Calculated properties

At the r²SCAN+rVV10 level, tetragonal GeSe<sub>2</sub> [I4<sub>1</sub>/a, tetragonal] shows an E<sub>form</sub> of -0.27 eV atom⁻¹. As measured, GeSe2 (phase not stated) has a formation enthalpy of -90 kJ/mol (298 K). At the r2SCAN level, trigonal AlSiCN [P3m1, trigonal] shows an E<sub>form</sub> of -0.93 eV atom⁻¹. At the r2SCAN level, Mg5SiAs2 [R-3m] shows an E<sub>form</sub> of -0.54 eV atom⁻¹. According to r2SCAN, ScTiTaMoC4 [P63mc] has an E<sub>form</sub> of -0.66 eV atom⁻¹. According to vdW-DF-cx, Sn2S3 [P63/mmc] has an E<sub>form</sub> of -0.41 eV atom⁻¹. When Sn2S3 (Pnma) is measured, the formation enthalpy is -63 kcal/mol (298 K). According to r2SCAN, trigonal NaYCd<sub>2</sub>S<sub>4</sub> [P-3m1, trigonal] has an E<sub>form</sub> of -1.44 eV atom⁻¹. According to r²SCAN+rVV10, V7SbO20 [P4/n] has an E<sub>form</sub> of -2.34 eV atom⁻¹. At the r2SCAN level, rhombohedral Na<sub>4</sub>LiAgAl<sub>2</sub>F<sub>12</sub> [R3, rhombohedral] shows an E<sub>form</sub> of -3.21 eV atom⁻¹. At the r2SCAN level, orthorhombic Pd<sub>2</sub>PtCdIn<sub>2</sub> [Pmc2<sub>1</sub>, orthorhombic] shows an E<sub>form</sub> of -0.52 eV atom⁻¹. At the r2SCAN level, tetragonal TlPO<sub>3</sub> [P-42<sub>1</sub>c, tetragonal] shows an E<sub>form</sub> of -1.99 eV atom⁻¹. According to r2SCAN, trigonal TiSnO<sub>3</sub> [P-31c, trigonal] has an E<sub>form</sub> of -2.54 eV atom⁻¹. According to r²SCAN+rVV10, monoclinic RuIr<sub>4</sub>Te<sub>6</sub>Se<sub>4</sub> [C2/m, monoclinic] has an E<sub>form</sub> of -0.36 eV atom⁻¹.